First-principles data

WSi₂ [I4/mmm], Ge randomly substituted for Si, 12.2 per 100 lattice sites, or 18% of the Si sites / GGA-PBEsol / typical nearest-neighbour Ge–Ge separation: 2.68 Å / typical separation of Ge from its nearest W neighbour: 2.63 Å / typical separation of Ge from its nearest Si neighbour: 2.63 Å / typical nearest-neighbour W–W separation: 3.20 Å / typical separation of W from its nearest Si neighbour: 2.59 Å / typical nearest-neighbour Si–Si separation: 2.59 Å
CoSi [P2₁3], Ge randomly substituted for Si, 3.1 per 100 lattice sites, or 6% of the Si sites / GGA-PBEsol / typical nearest-neighbour Ge–Ge separation: 3.68 Å / typical separation of Ge from its nearest Si neighbour: 2.73 Å / typical separation of Ge from its nearest Co neighbour: 2.34 Å / typical nearest-neighbour Si–Si separation: 2.71 Å / typical separation of Si from its nearest Co neighbour: 2.30 Å / typical nearest-neighbour Co–Co separation: 2.68 Å
CoSi₂ [Fm3̄m], Ge randomly substituted for Si, 2.9 per 100 lattice sites, or 4% of the Si sites / GGA-PBEsol / typical nearest-neighbour Ge–Ge separation: 4.14 Å / typical separation of Ge from its nearest Co neighbour: 2.33 Å / typical separation of Ge from its nearest Si neighbour: 2.68 Å / typical nearest-neighbour Co–Co separation: 3.74 Å / typical separation of Co from its nearest Si neighbour: 2.29 Å / typical nearest-neighbour Si–Si separation: 2.65 Å